Simulation summary

ZnHfBi (space group P4/nmm) was studied in BEEF-vdW, where its near-Fermi-level density of states (DOS, window half-width ≈ 0.4 eV) equals 0.457 states/eV per atom.
Sr2LaFe2RuO9 (space group P-3m1) was studied in vdW-DF-C09, where its near-Fermi-level density of states (DOS, window half-width ≈ 0.4 eV) equals 0.390 states/eV per atom, its spin polarization near the Fermi level equals -19.80 % and its maximum site-projected spin moment equals 2.902 μB.
CoPt5Ni2 (space group #139) was studied in HSEsol, where its near-Fermi-level density of states (DOS, window half-width ≈ 0.4 eV) equals 0.329 states/eV per atom, its spin polarization near the Fermi level equals 10.75 %, its maximum site-projected spin moment equals 2.452 μB and its ΔH_mix relative to Co3Ni (Pm-3m) and Pt3Ni (Pm-3m) equals -228.9 meV per atom.
AgAuSn4Bi6 (space group #1) was studied in N12, where its near-Fermi-level density of states (DOS, window half-width ≈ 0.4 eV) equals 0.256 states/eV per atom.